Crystal; Symmetry; System; Functional; Remark; Result
the reaction cyclo[C(CH2)CHCHCHCH]* → cyclo[C(CH)CHCHCHCH]* + H* on Rh(100); -; -; rev-vdW-DF2; -; "TS C···H distance (bond cleavage) 1.64 angstrom; magnitude of the imaginary vibrational wavenumber at the saddle point, slab kept rigid 819 cm^-1; net atomic Bader charges summed over the adsorbate in the transition state -0.36 e; ZPE(TS) − ZPE(reactant state) -0.19 eV"
gas-phase reaction Al(CH3)(OH)2 + H2O → Al(OH)3 + CH4; -; -; CCSD(T)//ωB97X-D3(BJ); the same calculation in ωB97M-V missed its lab check on activation energies; enthalpy of activation at 298 K (singlet pathway, from separated reactants) 0.7 kJ/mol
NH2-functionalized α-cristobalite SiO2(101) (4.9 groups/nm²); -; "C atom (in C4H10AlO; bonded to 3 H and C; one of 2 alike) of the adsorbed product of the step N-H* + AlMe2(OiPr) → N-AlMe(OiPr)* + CH4, surface coverage 0.61 nm⁻²"; r2SCAN ΔSCF on r2SCAN+rVV10 geometries; "not checked against measurements; one of several forms of this termination; the surface is metastable, as it has a lower form; the product may have lower forms"; "chemical shift of the C 1s binding energy against C with 3 H and one C as neighbours in the free AlMe2(OiPr) molecule -1.64 eV; initial-state part of the C 1s shift (relative to C bonded to 3 H and C in gaseous AlMe2(OiPr)) -0.87 eV; C 1s final-state (relaxation) shift relative to C bonded to 3 H and C in gas-phase DMAI -0.77 eV"
Pb_W point defect in suspended monolayer 2H-WSe2; -; -; HSE06; a charge is only barely stable; "largest stable q (signed) 1 e; lower end of the range of stable charges -2 e"
amorphous In-Zn oxide (In:Zn = 1:1); -; "In atom (bonded to 6 O; 2.33 Å from the defect) at an O vacancy (charge +2; the missing O was bonded to 4 In; nearest metals In at 2.2 Å, In at 2.3 Å, In at 2.4 Å, In at 2.8 Å and Zn at 3.2 Å)"; r2SCAN; "such values missed their lab check, which had only other elements; a learned potential made the glass"; "C_Q(¹¹⁵In) -210 MHz; EFG asymmetry parameter η 0.69"
hafnium zirconate; Pc, No. 7; Y-Ti pair (Y_Zr–Ti_Hf), polar orthorhombic phase, Hf and Zr in alternate (001) planes, charge 0, spin 1/2, about C1 symmetry, nucleus: O with 1 Ti at 1.93 Å, 1 Zr at 2.29 Å and 1 Hf at 2.46 Å, 2.23 Å from the atom with the most spin; DD-PBE0 on HSE06 geometries; a lower, rearranged state exists; "isotropic ¹⁷O HFCC -48.8 MHz; ¹⁷O dipolar hyperfine coupling T (A∥ = a_iso + 2T) -76.5 MHz; ¹⁷O CQ -7.19 MHz; spin density integrated over the atom's Voronoi cell 0.485 electrons"
aqueous-phase Si-O bond breaking of the silylated oxide or low-k film cluster model Si(C2H5)(CH3)2-OSiH3 by F⁻; -; microsolvated by 3 extra waters, 1 mol/L etchant, associative route; ωB97M-V/SMD//B3LYP-D4; this method missed its lab check; "ΔE‡_elec(gas) contribution to ΔG‡ (25 °C) -30.1 kJ/mol; implicit solvation contribution to the free energy barrier at 25 °C 46.4 kJ/mol; ZPE contribution to ΔG‡ at 25 °C 12.1 kJ/mol; thermal enthalpy term ΔH‡_therm of the Gibbs energy of activation at 25 °C -3.2 kJ/mol; −TΔS‡ at 25 °C 63.7 kJ/mol"
tungsten silicide; I4/mmm, No. 139; V_Si–Cl complex, Cl adjacent to 5 W and 5 Si, including the cost of creating the Si vacancy, relative to gas-phase Cl2 and pure silicon; RPBE on rescaled r2SCAN geometries; "not checked against measurements; vacancy energies converge slowly with the cell's size in this crystal"; "solution energy E_sol excluding zero-point energy 4.13 eV; energy of solution corrected for zero-point vibrations using r2SCAN frequencies 4.16 eV"
wurtzite zinc monoxide; P63mc, No. 186; substitutional P on the O site, total spin moment of 1 μB in the +6 charge state and 0 μB in the +5 charge state; r2SCAN; "it has rearranged away from the named sites; the same atoms are lower as another defect; an unsure charge correction; one charge would lose its carrier to a band; from an extrapolated curve; such values missed their lab check"; relaxation energy in charge state +6, from the equilibrium geometry of charge state +5 0.86 eV
the gas-phase ligand exchange Ga(CH3)3 + BBr3 → Ga(CH3)2Br + BBr2CH3; -; -; PW6B95-D3(BJ)//ωB97X-D3(BJ); not checked against measurements; enthalpy of activation at 298 K (singlet pathway, from separated reactants) 16.6 kJ/mol
W-segregated Ir(111)/wz-AlN(000-1) coincidence interface, N-terminated; -; 1 solute per 0.77 nm², 4:3 surface unit cell match, twist angle 30°, AlN strain 1% and 1%; PBEsol; "the same calculation in r2SCAN missed its lab check; an idealized interface, with no sites tried inside the AlN; the fracture surfaces are metastable"; Rice-Wang change in work of separation per solute atom, solute on the Ir fracture surface (negative if embrittling) -0.13 eV
bixbyite yttrium(III) oxide; -; vacancy-Si pair (V_O–Si_Y), charge -1, on the Y site with 6 O at 2.25 to 2.33 Å, atom: Y with 5 O at 2.14 to 2.38 Å, 2.4 Å from the defect; HSE06 ΔSCF on r2SCAN geometries; such values missed their lab check, which had only other elements; "Y 3d BE shift referenced to the same crystallographic site in the pristine host -0.48 eV; Y 3d core-level shift with respect to the site-averaged pristine bulk value -0.51 eV"